With r2SCAN on HSE06 geometries, we obtain for Rh_Ga in hexagonal gallium(III) nitride (charge -1, spin 3/2, about C3v symmetry, nucleus: Rh with 4 N at 2.13 Å, part of the defect and with the most spin) (remark: transition-metal guests' couplings missed their lab check; the orbital term is left out, and may be large) an A_iso(¹⁰³Rh) of 51.6 MHz and an anisotropic ¹⁰³Rh hyperfine constant b (A∥ = a + 2b) of 0.09 MHz.